Computed values

Calculations on the 2D heterostructure Sb2Te3/GaS with HSE06 with r²SCAN's spin-orbit shift yield a calculated energy gap of GaS of 3.30 eV and a calculated energy gap of Sb2Te3 of 0.718 eV. Calculations on Pnma Ir2Si(100) on Im-3m Cr(110) with r²SCAN+rVV10 yield a work of separation of 4.91 J/m2, a d_min (film–substrate) of 2.47 angstrom and an interfacial contact potential of -0.153 eV. With r²SCAN+rVV10 with HSE06 band edges, we obtain for the 2D heterostructure ZrSe2/Mo0.5W0.5Se2 (remark: this method failed a lab check: barrier for holes) a barrier height for holes going from Mo0.5W0.5Se2 to ZrSe2 of 0.498 eV. Calculations on ZrNI on HfSeS with r²SCAN+rVV10 yield a binding energy per unit area of 14.4 meV/Å², an interlayer spacing of 3.56 angstrom and an interface dipole potential step of -0.0751 eV. Calculations on SrAl4O7 [C2/c, no. 15] with r2SCAN yield a modulus of elasticity in shear of 53 GPa and a Young's modulus of 137 GPa. With r²SCAN+rVV10, we obtain for tetragonal Mn2Au(001) grown on cubic TbNiSb(100) (remark: this method failed a lab check: work of separation) a work of separation of 2.42 J/m2. Calculations on fcc Cu(111) grown on InSe(0001) [P-6m2] with r²SCAN+rVV10 yield a d_min (film–substrate) of 2.42 angstrom and an interfacial dipole energy of 0.278 eV. With r²SCAN+rVV10 with HSE06 band edges, we obtain for cubic FeCo(110)/rhombohedral RbLuS2(10-14) (remark: this method failed a lab check: a barrier's change between two metals on one substrate) a φ_Bn of 0.735 eV and a φ_Bp of 2.50 eV. Calculations on monoclinic CuAl(001)/tetragonal SnO(001) with r²SCAN+rVV10 with HSE06 band edges (remark: this method failed a lab check: a barrier's change between two metals on one substrate) yield a φ_Bn of -0.300 eV and a φ_Bp of 0.543 eV. Calculations on GaN/AlGaN (Al fraction 0.5) (substrate: ZnO(0001)) with HSE06+SOC yield a barrier height for electrons going from GaN to Al0.5Ga0.5N of 0.552 eV, a calculated energy gap of GaN of 3.04 eV and a calculated energy gap of Al0.5Ga0.5N of 3.86 eV. Calculations on a film of Pt(111) on ZrO2(110) (polar orthorhombic hafnia structure) with r²SCAN+rVV10 yield an interfacial separation of 2.12 angstrom. With r²SCAN+rVV10, we obtain for cubic GaN(110) grown on orthorhombic CaZrO3(100) a work of separation of 2.31 J/m2, a d_min (film–substrate) of 1.85 angstrom and an interfacial dipole energy of 0.855 eV. With r2SCAN, we obtain for the AlGaAs2(110)/Hf interface an interfacial energy of -0.368 J/m2. Calculations on a film of Cr(110) on ScPO4(100) (zircon type) with r²SCAN+rVV10 yield an interfacial separation of 1.84 angstrom. With r²SCAN+rVV10, we obtain for orthorhombic Na2PtO2(001) grown on trigonal Si3N4(10-10) a work of separation of 2.69 J/m2, a d_min (film–substrate) of 1.69 angstrom and an interfacial dipole energy of -3.62 eV. Calculations on a tetragonal Rb2HgO2(101)/hexagonal MoTe2(0001) junction with r²SCAN+rVV10 with HSE06 band edges yield a barrier height for holes going from Rb2HgO2 to MoTe2 of 0.180 eV and a barrier height for electrons going from MoTe2 to Rb2HgO2 of 2.36 eV. With r²SCAN+rVV10, we obtain for orthorhombic Cu2GeTe3(010) grown on cubic Y3Al5O12(110) a d_min (film–substrate) of 1.95 angstrom. Calculations on P63/mmc Ti2AlN(0001) on F-43m AlP(110), fit 2 with r²SCAN+rVV10 (remark: this method failed a lab check: work of separation) yield a work of separation of 3.11 J/m2. With r²SCAN+rVV10, we obtain for rhombohedral InGaZnO4(11-20) grown on cubic SrS(100) a work of separation of 0.714 J/m2, a d_min (film–substrate) of 2.53 angstrom and an interfacial dipole energy of 1.05 eV. With r²SCAN+rVV10, we obtain for orthorhombic CuTe(001) grown on zinc-blende ZnTe(110) a d_min (film–substrate) of 3.69 angstrom and an interfacial dipole energy of -0.0657 eV. With r²SCAN+rVV10 with HSE06 band edges, we obtain for Im-3m Nb(110) on P42/m La2Pd2O5(100) (remark: this method failed a lab check: a barrier's change between two metals on one substrate) a φ_Bn of 0.757 eV and a φ_Bp of 2.10 eV. With r²SCAN with HSE06 band edges, we obtain for the InAlAs2(110)/Pt2Ge interface (remark: this method failed a lab check: a barrier's change between two contacts on one III–V crystal; this method failed a lab check: a barrier's change between two nitrides or other such compounds on Si or Ge) a φ_Bn of 0.630 eV and a φ_Bp of 0.730 eV. With r2SCAN, we obtain for TlInGa2Se4 [I422, no. 97] a ΔH_f of -0.6 eV per atom. With r²SCAN+rVV10, we obtain for Fddd Ag2SeO4(001) on P-3m1 Mg3Nb6O11(0001) a work of separation of 1.91 J/m2, a d_min (film–substrate) of 1.94 angstrom and an interfacial dipole energy of 2.04 eV. Calculations on tetragonal FePt(101) grown on monoclinic SrAl4O7(100) with r²SCAN+rVV10 (remark: this method failed a lab check: work of separation) yield a work of separation of 1.01 J/m2. With r²SCAN+rVV10 with HSE06 band edges, we obtain for a cubic GaN(111)A/orthorhombic AlInN2(010) [wurtzite (10-10)] junction a barrier height for holes going from GaN to AlInN2 of -0.112 eV and a barrier height for electrons going from AlInN2 to GaN of 0.377 eV. Calculations on Pmn21 WTe2(001) on R3m InSe(0001) with r²SCAN+rVV10 (remark: this method failed a lab check: work of separation) yield a work of separation of 0.259 J/m2. With r²SCAN+rVV10 with HSE06 band edges, we obtain for Pnma Cr3C2(001) on Ima2 Ca2Al2O5(010) (remark: this method failed a lab check: a barrier's change between two metals on one substrate) a φ_Bn of 1.49 eV and a φ_Bp of 3.80 eV. Calculations on a film of RuAl(110) on AlF3(01−12) (rhombohedral trifluoride type) with r²SCAN+rVV10 with HSE06 band edges yield a φ_Bn of 2.01 eV. With r²SCAN+rVV10 with HSE06 band edges, we obtain for a hexagonal BN(0001)/fluorite CaF2(111) junction a barrier height for holes going from BN to CaF2 of 2.73 eV and a barrier height for electrons going from CaF2 to BN of -1.24 eV. With r²SCAN+rVV10, we obtain for cubic TaIr3(111) grown on hexagonal Sc2O2S(0001) (remark: this method failed a lab check: work of separation) a work of separation of 1.40 J/m2. Calculations on orthorhombic FeAl6(100) grown on fcc Cu(111), coincidence cell 2 with r²SCAN+rVV10 yield a work of separation of 2.76 J/m2, a d_min (film–substrate) of 2.33 angstrom and an interfacial contact potential of -0.974 eV.